Simulation summary

BaCdAsF (P4/nmm), -1.5% uniaxial strain along [001] by GGA-PBEsol -> lowest optical phonon at the zone centre (negative if imaginary) 60.27 cm⁻¹
GeC (P63/mmc), -2.4% uniaxial strain along [0001] by LDA -> lowest optical phonon at the zone centre (negative if imaginary) 27.80 cm⁻¹
CH6F6N3Sb (R-3m) by rVV10 -> lowest optical phonon at the zone centre (negative if imaginary) 46.07 cm⁻¹
ZnRhTe (F-43m) by SevenNet-l3i5 (machine-learned potential) -> lowest optical phonon at the zone centre (negative if imaginary) 123.0 cm⁻¹
tetragonal LiZnBN2 (No. 119) by AM05+U -> lowest optical phonon at the zone centre (negative if imaginary) 212.9 cm⁻¹, mean electronic relative permittivity 3.659, long-wavelength refractive index (mean over directions) 1.913, birefringence (extraordinary less ordinary index) 0.299
orthorhombic rubidium germanium chloride (RbGeCl3) (No. 63) by PET-MAD-S 1.6 (machine-learned potential) -> lowest optical phonon at the zone centre (negative if imaginary) -147.9 cm⁻¹
Co3Sn2Sb (P4/mmm) by PET-OMat-S (machine-learned potential) -> lowest optical phonon at the zone centre (negative if imaginary) 40.92 cm⁻¹
tetragonal In2Ga2AsSb3 (No. 99) by PET-OMAD-S (machine-learned potential) -> lowest optical phonon at the zone centre (negative if imaginary) -72.17 cm⁻¹
AgCuCoSn (Pmmm) by SG4 -> lowest optical phonon at the zone centre (negative if imaginary) 83.43 cm⁻¹
CsRbAuBr4 (Pmmm) by MACE-MPA-0 (machine-learned potential) -> lowest optical phonon at the zone centre (negative if imaginary) 29.36 cm⁻¹
monoclinic ZrV2S4 (No. 8) by MACE-MPA-0 (machine-learned potential) -> lowest optical phonon at the zone centre (negative if imaginary) 112.1 cm⁻¹
trigonal In5AlP4Bi2 (No. 156) by SevenNet-l3i5 (machine-learned potential) -> lowest optical phonon at the zone centre (negative if imaginary) 14.18 cm⁻¹